Computed values

[HSE06] orthorhombic Al5As3S3 (space group Pmm2): calculated energy gap = 2.3 eV